Calculated properties

VCo, slab model of the (110) surface, approximately 10 Å thick, with Ru on the outermost Co sites; r2SCAN (remark: doubtful); work function Φ 4.99 eV
hexagonal Al6CoGe2 (P-62m, No. 189), (10-10) face, d_slab = 23.0 Å; PBEsol; work function Φ 4.16 eV